Calculated properties

Q: What does PBEsol give for ScAuGe in P4/nmm (remark: doubtful)?
A: The density of states within about 0.2 eV of the Fermi level is 0.382 states/eV per atom.

Q: What does PBE give for the (110) surface of Fe3CoB2 in Fmm2 (3.6 Å film)?
A: The density of states within about 0.2 eV of the Fermi level is 0.877 states/eV per atom, the spin polarisation near the Fermi level is -48.52 % and the largest spin moment on one atom is 2.486 μB.

Task: estimate the revPBE result for FeB-type TiSi.
Answer: density of states within about 0.2 eV of the Fermi level 0.311 states/eV per atom

Task: estimate the PW91 result for a film, in (0001) orientation, of Fe3Sn (roughly 8 angstroms thick).
Answer: density of states within about 0.2 eV of the Fermi level 0.696 states/eV per atom, spin polarisation near the Fermi level -24.65 % and largest spin moment on one atom 2.356 μB

Q: What does r2SCAN give for a sheet of Ta2Te in P4/nmm (2 layers)?
A: The density of states within about 0.2 eV of the Fermi level is 0.683 states/eV per atom.

Task: estimate the LDA result for a rhombohedral Ni2H(11-20) slab in R-3m (6.4-Å-thick slab).
Answer: density of states within about 0.2 eV of the Fermi level 1.268 states/eV per atom, spin polarisation near the Fermi level -61.58 % and largest spin moment on one atom 0.439 μB

Task: estimate the r2SCAN result for a film, in (11-20) orientation, of MnSb (around 8 angstroms thick, outermost manganese swapped out for nickel).
Answer: density of states within about 0.2 eV of the Fermi level 0.644 states/eV per atom, spin polarisation near the Fermi level -12.35 % and largest spin moment on one atom 3.359 μB

Task: estimate the LDA result for a triclinic Cu2Al5(010) slab in P-1 (11.3-Å-thick slab).
Answer: density of states within about 0.2 eV of the Fermi level 0.358 states/eV per atom

Q: What does PBE give for B2 RuZr in Pm-3m?
A: The density of states within about 0.2 eV of the Fermi level is 0.304 states/eV per atom.

Task: estimate the PBE result for the (001) surface of C54 TiGe2 in Fddd (11.0 Å film).
Answer: density of states within about 0.2 eV of the Fermi level 0.756 states/eV per atom

Task: estimate the PBEsol result for a (001) film of NiSi (about 14 Å thick).
Answer: density of states within about 0.2 eV of the Fermi level 0.400 states/eV per atom

Task: estimate the PBEsol result for an α-Fe(111) slab (5.6-Å-thick slab).
Answer: density of states within about 0.2 eV of the Fermi level 1.533 states/eV per atom, spin polarisation near the Fermi level 3.24 % and largest spin moment on one atom 2.708 μB